Calculated properties

Formula; Symmetry; System; Functional; Remark; Result
Sr2CdSb2; Cmc21; (100) surface, 9.5 Å film; HISS; doubtful: it includes the strain energy of another functional's geometry; surface energy γ 0.75 J m-2
MgSiO3 post-perovskite(110) surface; -; 10.3 Å thick film; hybrid DFT (HSE06); -; "average nearest-neighbour interatomic distance 1.795 Å; vertical distance between the film's topmost and bottommost nuclei 9.525 Å; minimum atomic pair distance r_min 1.645 Å"
Al3Ni5; No. 65; substitutional copper impurity at the aluminum site (next to 4 Al and 8 Ni), substitution level 1/12; DFT (r2SCAN); -; "length of lattice vector a 6.658 Å; b-axis length 7.343 Å; c-axis lattice parameter 3.687 Å; average distance from the impurity site to the 12 nearest atoms 2.526 Å; ΔV/V (per-atom volumes) -0.644 %"
kesterite SnZnCu2S4; -; substitutional selenium impurity at the copper site (site 1 of 2), substitution level 1/8; hybrid DFT (HSE06); doubtful: a hybrid seldom loses a moment, so this one has probably kept a false state from its start; "calculated widest band gap in the vicinity of the Fermi level 1.007 eV; calculated HOMO-LUMO gap 0.000 eV; M_tot per cell 0.000 μB; maximum local spin moment 0.000 μB"
Al3Ag(100) surface; No. 59; 5.8 Å thick film; DFT (r2SCAN); doubtful; work function φ 4.16 eV
Ru3NbGe2; No. 123; -; mBEEF; -; DOS within ~0.2 eV of E_F 0.545 states/eV per atom
V3WB8; P6/mmm; -; r²SCAN-L; doubtful: it includes the strain energy of another functional's geometry; enthalpy of formation -0.54 eV/atom
Ag2La4O; No. 139; -; WC; -; calculated E_gap 0.00 eV